With rVV10, we obtain for trigonal aluminum lead telluride (AlPbTe3) (space group P-31m) a lowest optical phonon at the zone centre (negative if imaginary) of -31.43 cm⁻¹.